{"formula": "NbSe2", "case": "sheet, -1.2% biaxial strain in its plane", "xc": "DFT-PBE", "remark": "without LO-TO splitting", "highest phonon wavenumber at q = 0 (without LO–TO splitting) [cm^-1]": 293}
{"formula": "Ni₉FeMn₂", "sg": "Cmmm", "case": "(001) in-plane biaxial strain of -2%", "xc": "MEAM (force field)", "cell volume per atom [Å3/atom]": 11.1}
{"formula": "Ge₂As₂Te₅", "sg": "P3̄m1", "case": "(0001) in-plane biaxial strain of -1%", "xc": "DFT (LDA)", "strain energy E_s [meV atom⁻¹]": 1.666, "avg. in-plane stress (+ = tension) [GPa]": -1.019}
{"formula": "cubic BaTiO3", "sg": "Pm-3m", "case": "started as Pmmm", "xc": "r2SCAN+rVV10", "total-energy difference E − E_Pm3̄m [meV atom⁻¹]": 0.03}